First-principles data

## fluorinated (-111) face of monoclinic-phase HfO$_2$ carrying 18.3 fluorine atoms per square nanometer, surface Hf atom (bonded to 3 O and 4 F, and to N of the adsorbate; 2.2 Å below the adsorbate-free surface's top heavy atom) beside intact adsorbed N2H4, coverage 0.76 per nm²
PBEsol ΔSCF on r²SCAN+rVV10 geometries results
remark: its lab check passed, but had no case like this; the surface is metastable, as it has a lower form; its calibration, in a metal, may not carry over; a bond of the surface opens; less sure for a transition metal in a compound
Hf 4f7/2 BE (vs. E$_{vac}$ of the adsorbate-free surface, one-point calibration to experiment): 24.13 eV